Computed values

InN3Sc2(010) (C2/c), 4.8 Å thin film
functional: r²SCAN+rVV10
remark: doubtful: it includes the strain energy of another functional's geometry
surface energy per unit area: 2.7 J m⁻²

Mg3Ga (Pmmn), Sn substituting for Ga, 1 in 8
functional: HSE06
ΔE_sub: 0.1 eV

La3Pt3Ni (Imm2), (100) surface, 4.0 Å film
functional: HSE06
electronic DOS in a window of about ±0.2 eV centered on the Fermi energy: 0.711 states/eV per atom

HfNb2S8Zr (C2/m), neutral Zr-on-Nb antisite defect, 24-atom supercell, elemental reference states
functional: rVV10
E_form: -1.6 eV

FeNb2NiSn2 (I-42d)
functional: vdW-DF3-opt2
calculated band-gap energy: 0.5 eV

In4S7Sc2Te (Pm)
functional: rev-vdW-DF2
electronic DOS in a window of about ±0.4 eV centered on the Fermi energy: 0.450 states/eV per atom
excess enthalpy over a mechanical mixture of R-3m ScIn2Te4 and R-3m ScIn2S4: -0.019 meV atom⁻¹

GeSi7TaW3 (P4mm)
functional: HSE06
electronic DOS in a window of about ±0.4 eV centered on the Fermi energy: 0.197 states/eV per atom
G_Hill: 170.7 GPa
aggregate Young's modulus Y (VRH): 408.4 GPa
elastic stiffness c11: 487.1 GPa
elastic stiffness c12: 59.08 GPa
elastic stiffness c13: 99.76 GPa

Sr2CaZn9 (C2/m)
functional: HSE06
remark: doubtful: it includes the strain energy of another functional's geometry
E_f: -0.2 eV atom⁻¹